Computed values

La$_{2}$PdCu$_{3}$Ge$_{4}$ (space group P-4m2), neutral missing Cu atom (5-fold site), 30-atom cell, from the pure elements / SOGGA (remark: doubtful: it includes the strain energy of another functional's geometry) / formation energy 1.16 eV
Bi$_{2}$Se$_{3}$ (space group R-3c), neutral interstitial O, 30-atom cell, Se-rich / r2SCAN (remark: doubtful: it includes the strain energy of another functional's geometry) / formation energy -0.39 eV
TaNb2Mo3 (space group Pmma), neutral Ta-on-Mo antisite (site 2 of 3), 24-atom cell, from the pure elements / r2SCAN / formation energy 0.07 eV
Sr$_{2}$Pd$_{3}$InGe$_{4}$ (space group P-4m2), neutral missing Sr atom, 30-atom cell, from the pure elements / HSE06 (remark: doubtful: it includes the strain energy of another functional's geometry) / formation energy 3.73 eV
Ga$_{6}$P$_{3}$As$_{2}$Sb (space group Pm), neutral missing Ga atom (site 3 of 6), 24-atom cell, from the pure elements / PBEsol / formation energy 2.65 eV
MgAl$_{2}$Se$_{4}$ (space group P-42m), neutral Se antisite on the Mg site, 28-atom cell, from the pure elements / HSE06 (remark: doubtful: it includes the strain energy of another functional's geometry) / formation energy 4.26 eV
Sc5SiTe5 (space group P-1), neutral Sc vacancy (site 2 of 3), 33-atom cell, from the pure elements / PBEsol / formation energy 3.38 eV
CuAsO$_{2}$, neutral missing Cu atom in a sheet, 32-atom cell, from the pure elements / TM (remark: doubtful: it includes the strain energy of another functional's geometry) / formation energy 0.04 eV
ScTiN (space group Pnma), neutral missing N atom, 24-atom cell, from the pure elements / r2SCAN / formation energy 4.80 eV
TaVN (space group P3m1), neutral native N interstitial, 27-atom cell, from the pure elements / PBEsol / formation energy -1.01 eV
ordered InP$_{0.5}$As$_{0.25}$Sb$_{0.25}$ (space group Cm), neutral interstitial Cu, 32-atom cell, from the pure elements / HSE06 (remark: doubtful: it includes the strain energy of another functional's geometry) / formation energy 1.61 eV
Sc4Ru3Pd (space group P4/mmm), neutral Ru vacancy (site 1 of 3), 32-atom cell, from the pure elements / r²SCAN-L (remark: doubtful: it includes the strain energy of another functional's geometry) / formation energy 1.82 eV
La$_{3}$Y$_{2}$LuO$_{9}$ (space group P3m1), neutral missing O atom (next to 6 La), 45-atom cell, from the pure elements / HSE06 (remark: doubtful: it includes the strain energy of another functional's geometry) / formation energy 6.42 eV
Na2MgZrSe4 (space group P2/m), neutral Se vacancy (next to 2 Mg, 3 Na and 1 Zr), 32-atom cell, from the pure elements / PET-OMat-S (machine-learned potential) / formation energy 2.55 eV
Hf$_{2}$ZrNbS$_{8}$ (space group Pm), neutral native S interstitial, 24-atom cell, from the pure elements / rVV10 / formation energy 1.14 eV
TaMnNi$_{14}$ (space group P4/mmm), neutral missing Ni atom (site 2 of 5), 32-atom cell, from the pure elements / PBEsol / formation energy 1.29 eV